Computed values

an O vacancy in amorphous InGaZnO4 (cooled at 3 K/ps), 168-atom sample no. 1, Fermi level at the conduction band minimum, against ½O2
functional: DD-PBE0
remark: a learned potential made the glass; not checked against measurements; the highest saddle's energy is only estimated
combined formation (lowest) and long-range migration energy, E_f + Eb, in the +2 charge state: 4.55 eV